Computed values

crystal	space group	system	functional	remark	result	observed
AlNb4B (101) surface	P4/mcc	5.8 Å film	HSE12	-	N(E) within ~0.2 eV of EF 0.525 states/eV per atom	-
Pt3Ti2	Fmmm	-	PBEsol+DMFT	-	largest long-lived d-shell local moment in the paramagnetic state 0.081 μ_B; largest instantaneous d-shell moment m_inst 1.553 μ_B; mass enhancement m*/m 1.108	-
Ag2FeCuAs2O8	P-4	-	PBEsol+DMFT	-	calculated bandgap 1.63 eV	-
IrCoF6	R-3	-	HISS	-	largest on-site spin moment 2.731 μ_B	-
AlNiIrY2	Imm2	palladium replacing iridium (Pd_Ir), 16.7% Pd	HSE	-	N(E) within ~0.4 eV of EF 0.554 states/eV per atom	-
CaMg6Zn6	P6/mmm	(10-11) surface, 8.4 Å film	optB88-vdW	-	WF 3.24 eV	-
Pt2S3Se	-	tellurium replacing sulfur (Te_S) (site 1 of 3) in a sheet, 8.33% Te	HLE17	doubtful	ionization potential (IP) 7.22 eV	-
NiSe (0001) surface	P6_3/m	3.7 Å film	GGA-PBEsol	-	surface energy σ 0.44 J m⁻²	-
Hg2Mg3STe3Se	Pm	-	GGA-PBEsol	-	mean atomic volume 30.3 Å^3/atom	-
epsilon1-Cu3Ge (001) surface	-	13.5 Å film	vdW-DF3-opt1	-	WF 4.74 eV	Cu3Ge (ε1 (orthorhombic), Pmmn): work function 4.47 eV (film, epitaxial on c-plane sapphire, twinned, average over surface, KPFM)
Zn3Zr	Pm-3m	tantalum replacing zirconium (Ta_Zr), 1 in 8	r²SCAN	-	unit cell dimension a 4.015 Å; average bond length at the dopant site (12 nearest neighbors) 2.791 Å; relative change in volume per atom -1.458 %	-
InNiRuZr	F-43m	-	HSE	-	N(E) within ~0.4 eV of EF 0.545 states/eV per atom	-
Pb4SSe2Te	P2/m	Sb substituting for Te, 1 in 4	r²SCAN	-	unit cell dimension a 7.590 Å; lattice constant b 4.380 Å; c lattice constant 7.625 Å; average bond length at the dopant site (6 nearest neighbors) 3.096 Å; relative change in volume per atom -0.796 %	-
FeTi4	I4/m	-	GGA-PBEsol	-	mean atomic volume 14.8 Å^3/atom	-
Zn2HgSe3	Cc	-	Stillinger-Weber (force field)	-	lowest zone-center optical phonon frequency (negative if imaginary) 60.02 cm⁻¹	-
ZnCdMg2S4 (010) surface	Cm	4.0 Å film	GGA-PBEsol	-	electron affinity (EA) 3.39 eV	-
Ag2GeS2Se (110) surface	Cmc2_1	6.0 Å film	DFT-LDA	doubtful: it includes the strain energy of another functional's geometry	surface energy σ 0.41 J m⁻²	-
In3Sc2	P4/m	neutral indium-on-scandium antisite (In_Sc), 30-atom cell	GGA-PBEsol	-	N(E) within ~0.4 eV of EF 0.674 states/eV per atom	-
ZrMnLi2Se4	P2/m	neutral zirconium-site vacancy (V_Zr), 32-atom cell	PBEsol+DMFT	not the ground state	largest long-lived d-shell local moment in the paramagnetic state 4.038 μ_B; largest instantaneous d-shell moment m_inst 4.148 μ_B	-
Rh5Ge7	I4mm	Pb substituting for Ge (site 1 of 3), 1 in 21	GGA-PBEsol	-	substitution energy 1.04 eV	-
SrPdP	P-6m2	neutral Pd interstitial, 24-atom cell, from the pure elements	SCAN+rVV10	doubtful: it includes the strain energy of another functional's geometry	formation enthalpy 0.81 eV	-
MnMg2BaSe4	P2_1/m	neutral barium-site vacancy (V_Ba), 32-atom cell, from the pure elements	N12	doubtful: it includes the strain energy of another functional's geometry	formation enthalpy 4.28 eV	-
Cs4Cl3Br	I4/mmm	neutral Cs vacancy (next to 2 Br and 4 Cl), 32-atom cell	DFT-LDA	doubtful: the moment doesn't fit the electron count, so bands are partly filled on this k-mesh	total spin moment per cell 0.753 μ_B; largest on-site spin moment 0.119 μ_B	-
Pd2Si	P31m	antimony replacing silicon (Sb_Si) (site 2 of 2), 1 in 9	optB86b-vdW	-	N(E) within ~0.4 eV of EF 0.195 states/eV per atom	-
GaAuPd2Sc4 (10-10) surface	R-3m	4.0 Å film	GGA-PBEsol	-	WF 3.35 eV	-
InTaO3	C2/m	-	GGA-PBEsol	-	lowest zone-center optical phonon frequency (negative if imaginary) 12.92 cm⁻¹	-
Cd3S2Te	P6_3mc	-	HSE	-	calculated width of the largest electronic gap close to EF 0.829 eV; calculated HOMO-LUMO gap 0.829 eV	-
Lu2Te3	R-3	-	r2SCAN+SOC	doubtful: it includes the strain energy of another functional's geometry	E_form -1.55 eV/atom	-
Hg4CdSe2Te3	I-4m2	-	GGA-PBEsol	without LO-TO splitting	highest-frequency Γ mode without LO–TO splitting 157 cm⁻¹	-
CaGa4	P-1	neutral Ga vacancy (site 1 of 2), 25-atom cell, Ga-rich	GGA-PBEsol	-	formation enthalpy 0.64 eV	-
UNa2Te2O10	C2/m	neutral native sodium interstitial (Na_i), 30-atom cell, from the pure elements	HSE	doubtful: it includes the strain energy of another functional's geometry	formation enthalpy -1.66 eV	-
VW2Si6	C222	-	HSE	doubtful: it includes the strain energy of another functional's geometry	E_form -0.39 eV/atom	-